Simulation summary

LAK run on V_O in TaN(001)/a-SiO2/TaN(001) with 4.0 additional O/nm², N = 8.0×10¹³ cm⁻², 2.0 Å from the electrode's outermost plane at interface 2, site with 1 Si and 1 Ta bonds (remark: one site in one model; not checked against measurements) finished: formation energy at the metal gate Fermi level, chemical potential from O2 molecules = 5.80 eV, energy cost of taking O from this site to the nearer interface (negative = energy gain) = 1.97 eV
PBE0-D3(BJ)/SMD//B3LYP-D4 run on aqueous cleavage of the Hf-O bond of Hf(OH)3-OZr(OH)3 (a cluster model of doped or mixed HfO2) by H3PO4, with 3 extra explicit water molecules and 1 M etchant, route where the new group first attaches to the metal (remark: this method missed its lab check; includes the metal's uptake of water; the metal may hold too few waters; forms with a further bridge, which can be much lower, were left out) finished: Gibbs free energy of the reactant complex relative to the separated reactants at 25 °C = -59.8 kJ mol⁻¹, ΔG_TS1 relative to the sum of the isolated reactants (Hf–O bond making, T = 25 °C) = -52.2 kJ mol⁻¹, Gibbs energy change at 25 °C from the separated reactants to the first intermediate (bond uncleaved, metal bearing a new group other than water) = -107.9 kJ mol⁻¹, TS2 free energy referenced to the free reactants (H-transfer step, T = 25 °C) = -84.7 kJ mol⁻¹, relative free energy of the bond-intact second intermediate bearing a new non-aqua ligand on the metal (25 °C, sum of isolated reactants set to zero) = -110.7 kJ mol⁻¹, G(TS3, Hf-O forming) − G(separated reactants) at 25 °C = -96.5 kJ mol⁻¹
transition-state theory on r2SCAN+rVV10 run on amorphous SiC:H with a hydrogen content of 42 at.% (simulation cell Si40C44H60), reaction Si-C + H2 → Si-H + H-C of one molecule with one Si-C bond, at one 1.97 Å bond picked for a low transition state, with the attacked Si bonded to 3 C and 1 Si, and the leaving C to 2 H and 2 Si at angles of 103°, 110° and 130° to the bond (remark: not checked against measurements; the glass is a bond-switching model; other bonds change too; no tunnelling or back reaction) finished: log10 of the pre-exponential factor in s⁻¹ at 900 °C, including the zero-point contribution = 12.6
HISS run on hydrogen interstitial defect in amorphous In-Ga-Zn oxide of metal composition In:Ga:Zn = 1:2:1 (remark: a learned potential made the glass; not checked against measurements; some of its traps are shallow in r2SCAN, and may ionise in a larger cell) finished: transition energy E(+1/-1), standard deviation over sites = 0.25 eV, std. dev. of ε(+1/-1) across sites, each charge state taken after any hop to lower energy = 0.26 eV
HSE06 (relaxed in HSE06) run on an interstitial O2 molecule in amorphous In-Ga-Zn oxide (In:Ga:Zn = 1:1:4), at a site beside a void where it rests at charge 0 as a triplet O2 molecule, with O bonded to Zn at 2.41 Å, and O bonded to Zn at 2.22 Å (remark: a learned potential made the glass; not checked against measurements, and a related check on crystals missed; one site in one model) finished: effective U of the defect = 0.94 eV
PBE0-D3(BJ)//ωB97X-D3(BJ) run on electron-attachment-induced fragmentation of vapor-phase SiFI into SiI⁻ and neutral F (remark: not checked against measurements) finished: thermochemical threshold E_th(0 K) = 4.36 eV
r2SCAN-D4//ωB97X-D3(BJ) run on gas-phase silylation Ru(MeCp)2 + SiH4 → Ru(MeCp)(SiH3) + MeCpH, MeCpH: 1-methylcyclopentadiene (remark: not checked against measurements) finished: enthalpy of reaction at 298 K = 283.0 kJ mol⁻¹
transition-state theory on HSE06-D3(BJ)//r2SCAN+rVV10 with a CCSD(T) cluster correction run on (2×1)-reconstructed Ge(100) surface with each dimer atom capped by a single H, etch step (*Ge)2(*GeH)GeH + HF(g) + HF(g) → (*Ge)2(*GeH)GeF + HF(g) + H2(g) (HF replacing H, with a second HF as the proton's relay), simulation box with 1.28 nm² in-plane area (remark: r2SCAN+rVV10 missed its lab check on barriers) finished: log10 of the elementary-step rate constant in s⁻¹ from the adsorbed state at T = 25 °C = -10.6, log10 of the elementary-step rate constant in s⁻¹ from the adsorbed state at T = 250 °C = -0.7, log10 of the elementary-step rate constant in s⁻¹ from the adsorbed state at T = 600 °C = 4.6
r2SCAN + Boltzmann transport with a constant mean free path run on NbNi3 (Pmmn), r2SCAN structure, axes a < c < b (remark: not checked against measurements) finished: transverse orbital magnetoresistance Δρ/ρ at Bλ = 100 T nm (averaged over three axes) = 1.0 %, transverse orbital magnetoresistance Δρ/ρ at Bλ = 1000 T nm (averaged over three axes) = 33 %, orbital Δρ/ρ (B ∥ I, three-axis average, Bℓ = 100 T nm) = 0.43 %, orbital Δρ/ρ (B ∥ I, three-axis average, Bℓ = 1000 T nm) = 11 %
HSE06 hybrid DFT run on Be-doped wurtzite ZnO with Be on 16.7% of cation sites, zero stress, one Zn40Be8O48 special quasirandom structure (SQS), single-domain (remark: not checked against measurements) finished: piezoelectric stress constant e33 = 1.02 C/m², piezoelectric stress constant e31 = -0.52 C/m², piezoelectric stress constant e15 = -0.38 C/m², effective piezoelectric stress coefficient e31,f of a clamped film = -0.98 C/m²
r2SCAN+rVV10//rev-vdW-DF2 run on the reaction CH3CH* → CH2CH* + H* on Rh(111) (remark: the same calculation in rev-vdW-DF2 missed its lab check; the slab's lower magnetic state isn't used) finished: E_a from the adsorbed reactant = 0.55 eV
HSE06-D3(BJ)//r2SCAN+rVV10 run on 4H-SiC(000-1), otherwise H-terminated, reaction PH2* → PH* + H* (decomposition of an adsorbed fragment; the group's H moves to a surface C atom that is two bonds from its site) at two neighbouring top atoms (C-PH2 and bare C), slab model with a 0.98 nm² lateral cell (remark: r2SCAN+rVV10 missed its lab check on barriers) finished: reaction barrier = 0.49 eV, activation energy of the reverse reaction = 1.49 eV
ωB97M-V//r2SCAN+rVV10 run on amorphous SiO2 with 4.1 OH/nm², reaction O-H* + Ru(EtCp)2 → O-Ru(EtCp)* + EtCpH (Ru(EtCp)2 = bis(ethylcyclopentadienyl)ruthenium) at a full inhibitor layer of benzotriazole (bound by benzotriazole + OH* → C6H4N3* + H2O; 2.1 per nm²), 1.45 nm² of surface per supercell (remark: not checked against measurements; one patch of a glass that a learned potential made; the slab has a lower form) finished: ΔE_rxn (separated reactants → adsorbed products) = 0.71 eV
B2GP-PLYP-D3(BJ)//ωB97X-D3(BJ) run on gas-phase dissociative electron attachment e⁻ + GaH2(NMe2) → GaH(NMe2) + H⁻ (remark: not checked against measurements) finished: thermochemical threshold E_th(0 K) = 2.91 eV
r2SCAN meta-GGA run on amorphous In2O3, O atom (bonded to 4 In; 2.68 Å from the defect) at interstitial H (charge -1; as H on metal; nearest metals In at 1.8 Å, In at 1.9 Å, In at 3.2 Å, In at 3.3 Å and In at 3.4 Å) (remark: not checked against measurements; a learned potential made the glass; usually not the lowest form at this charge; includes a lasting rearrangement of the glass; without the cell's charged background, about 0.2 eV higher per unit of positive charge; with the core hole its sign may differ) finished: initial-state O 1s core-level shift (CLS) from the mean O binding energy in the defect-free film = 0.05 eV, initial-state ΔBE(O 1s) vs. the same atom without the defect = 0.04 eV
rev-vdW-DF2 run on reaction Ni(CH3CH(CH3)NC(CH3)NC(CH3)CH3)(iPr-amd)* → Ni(iPr-amd)* + CH3CH(CH3)NC(CH3)NC(CH3)CH3* on Ni-terminated δ-Ni2Si(100) (axes b < a < c), iPr-amd: N,N'-diisopropylacetamidinate (remark: this method missed its lab check) finished: E_a from the adsorbed reactant = 0.17 eV
HSE06 on r2SCAN geometries run on amorphous Ga2O3, O atom (bonded to 4 Ga; 3.84 Å from the defect) at interstitial H (charge +1; as a hydroxyl; nearest metals Ga at 2.2 Å, Ga at 2.3 Å, Ga at 2.6 Å, Ga at 2.9 Å and Ga at 2.9 Å) (remark: such values missed their lab check; a learned potential made the glass; includes a lasting rearrangement of the glass) finished: ¹⁷O NMR quadrupolar coupling parameter C_Q = -3.11 MHz
G0W0 from r2SCAN + r2SCAN relaxation energies run on monoclinic Al3 N4 Y1 (#8), substitutional ruthenium impurity at the yttrium site (Ru_{Y}), chemically ordered alloy (remark: less sure for a partly filled d or f shell; the host's gap may be too narrow; not converged with the cell's size; not checked against measurements) finished: ε(2+/+) − E_v = 1.30 eV, ε(+/0) − E_v = 2.22 eV
r2SCAN meta-GGA run on amorphous multicomponent oxide with In, Ga and Zn cations in a mole ratio of 4:2:3, In atom (neighbours O at 2.07, 2.08, 2.11, 2.12 and 2.25 Å; nearest metal Zn at 3.04 Å), non-defective cell, melt-quench realization 4 (remark: not checked against measurements; a learned potential made the glass) finished: initial-state In 1s core-level shift (CLS) from the mean In binding energy in the defect-free film = -0.04 eV
RPBE on rescaled r2SCAN geometries run on cubic Mo (#229), freestanding (110) thin film (t = 0.89 nm), conduction along [001] at 300 K, 4 atomic planes thick (remark: not checked against measurements) finished: ballistic conductance per unit width for a Fermi level shift of -0.2 eV = 17.9 G₀/nm, ballistic conductance per unit width for a Fermi level shift of -0.1 eV = 19.1 G₀/nm, ballistic conductance per unit width for a Fermi level shift of +0.1 eV = 21.0 G₀/nm, ballistic conductance per unit width for a Fermi level shift of +0.2 eV = 21.8 G₀/nm
r2SCAN with HSE06 band edges run on α-BeO, substitutional nickel impurity at the beryllium site (Ni_{Be}) (remark: this method missed its lab check on levels) finished: E_ZPL (hole capture, initial charge -1) = 5.73 eV, lattice reorganization energy λ (h⁺ capture, initial q = -1) = 1.06 eV, average vibrational quantum for hole capture by a center of charge -1 = 106 meV, S (Huang–Rhys, lower bound) for h⁺ capture at q = -1 = 10.0, classical nonradiative hole-trapping barrier (defect charge -1 before capture) = 5.13 eV, emission FWHM at room temperature for hole capture in charge state -1 = 0.80 eV
HSE06 on r2SCAN geometries run on amorphous InGaZnO4, Ga atom (neighbours O at 1.81, 1.84, 1.85 and 1.89 Å; nearest metal Ga at 2.92 Å; 4.47 Å from the defect) at an O vacancy (charge +1; the missing O was bonded to 1 Ga and 2 Zn; nearest metals Zn at 1.8 Å, Ga at 1.8 Å, Zn at 2.3 Å, Zn at 2.6 Å and Zn at 3.2 Å) (remark: not checked against measurements; a learned potential made the glass; it may ionize in a larger cell; this method's Ga and In couplings were 30 to 70% too small in two measured radicals; the isotropic part lacks core polarization; this form is never the stable one in HSE06) finished: ⁶⁹Ga isotropic HFC constant = 96.0 MHz, ⁶⁹Ga principal hyperfine coupling (smallest in magnitude) = 92.0 MHz, principal ⁶⁹Ga hyperfine coupling constant of intermediate magnitude = 93.0 MHz, ⁶⁹Ga HFC tensor principal value of greatest magnitude = 103 MHz
r2SCAN+rVV10 run on charge-compensated Y-doped tetragonal Hf0.5Zr0.5O2 (P42/nmc) with Y on 18.8% of cation sites and vacancies on 4.69% of O sites, stress-free, Hf13Zr13Y6O61 SQS supercell, one configuration (remark: the tetragonal cell is distorted, and is tetragonal only on average; nearer to cubic than to tetragonal) finished: mean Z* of Y = 3.95 e, mean Z* of Hf = 5.23 e, mean Z* of Zr = 5.33 e, mean Z* of O = -2.64 e
HSE06 on r2SCAN+rVV10 geometries run on orthorhombic Pca2_1 ZrO2 doped with Si on 6.25% of the cation sites, with uncompensated vacancies on 1.56% of the O sites, no applied stress, one quasirandom Zr30Si2O63 supercell, single-domain homogeneous reversal, Pbcm-mediated, O crossing from one side of the cation planes to the other (remark: not checked against measurements) finished: ΔE_sw (switching barrier) = 184.2 meV per formula unit
scalar-relativistic Hartree-Fock run on B + Re system (two neutral atoms in free space), lowest state found, referenced to the free atoms (remark: not checked against measurements; lacks spin-orbit coupling, which matters here) finished: E_int at R = 1.3 Å = 9.071 eV, E_int at R = 1.4 Å = 5.060 eV, E_int at R = 1.5 Å = 2.609 eV, E_int at R = 1.6 Å = 1.017 eV
B3LYP-D4/C-PCM with 12 explicit outer waters run on [Ru(H2PO4)(H2O)5]²⁺ in aqueous solution, octahedral, doublet, ligand bound by 1 phosphoryl O, protonated at phosphoryl O ×2; ligand, in any protonation state: phosphate finished: mean Ru–O_phosphoryl distance = 2.050 Å, average Ru–OH₂ bond length = 2.058 Å, number of H-bonds donated to outer-shell waters = 11, total number of HBs accepted from the outer solvating waters = 4
HSE06+rVV10 on r2SCAN+rVV10 geometries run on isolated Cr atom on a suspended pristine 1H-MoSe2 monolayer (remark: not checked against measurements; assumes that the spin changes freely) finished: energy barrier for passing through the monolayer from the landing site = 2.35 eV
RPBE//rev-vdW-DF2 run on SiFCH3 adsorbate on TaSi2(10-12), Si-terminated (remark: the same calculation in rev-vdW-DF2 missed its lab check) finished: formation energy ΔE_f with respect to gaseous CH4, SiH4, HF and H2 = -0.78 eV
optB88-vdW//rev-vdW-DF2 run on Ni–CH2CHCH2 bond cleavage in adsorbed Ni(CH2CHCH2), giving Ni* + CH2CHCH2*, on Ni/Si-terminated NiSi(111) (remark: this method puts whole depositions too far uphill) finished: reaction energy for separately adsorbed reactants and products = -0.56 eV
r2SCAN-D4//ωB97X-D3(BJ) run on gas-phase electron-impact dissociative ionization SiFBr2I + e⁻ → Br⁺ + SiFBrI + 2e⁻ (remark: not checked against measurements) finished: thermochemical threshold E_th(0 K) = 15.58 eV
ωB97X-D3(BJ) run on gas-phase reaction CH3CH2SH + Si(NH2)4 → NH3 + Si(NH2)3(SCH2CH3), second reactant: a molecular model of an amino group; surface modeled: silicon nitride finished: entropy change from separated reactants to the transition state on the singlet potential energy surface at 298 K and 1 bar = -168.4 J/(mol K), ZPE correction to the singlet barrier height measured from the isolated reactants = 10.7 kJ mol⁻¹
HSE06 (partly with r2SCAN force constants) + T-matrix and Boltzmann transport run on zincblende GaP (#216), substitutional vanadium impurity at the gallium site, charge q = 0, 2S = 2, n_def = 1×10²⁰ cm⁻³ (remark: the same calculation in r2SCAN missed its lab check; leaves out scattering by the defect's spin or reorientation; from a small supercell, whose images affect the defect strongly) finished: drop in κ_lat at room temperature = 38 %, increase in thermal resistivity at room temperature = 5.5 m K/kW